Computed values

HSE06 on r²SCAN geometries gives a Zn atom (bonded to 4 O; 3.37 Å from the defect) at interstitial H (charge -1; as a hydroxyl; nearest metals Zn at 2.6 Å, In at 2.7 Å, Ga at 2.8 Å, Zn at 2.8 Å and In at 2.8 Å) in amorphous In-Ga-Zn oxide (In:Ga:Zn = 5:1:6) (remark: such values missed their lab check; a learned potential made the glass; it may ionize in a larger cell; metals trap two of the electrons, and in HSE06 such forms are almost never as stable as charge +1) a quadrupole coupling C_Q of ⁶⁷Zn of 21.2 MHz.
RPBE//r²SCAN+rVV10 gives the reaction OMe* + H* → MeOH (ligand's removal by adsorbed hydrogen; following MeOH → OMe* + H*) on clean tantalum (110) surface (surface supercell of 1.23 nm²) (remark: not checked against measurements) an activation barrier of 2.34 eV, a reverse barrier (from the adsorbed products) of 0.13 eV and an overall barrier (largest rise from any state to a later one, desorption included) of 2.46 eV.